compound & space group & system & method & theoretical band gap [eV] \\
\hline
Y-Al compound YAl & Cmcm & (001) slab, d_slab = 11.0 Å & hybrid DFT (HSE06) & 0.00 \\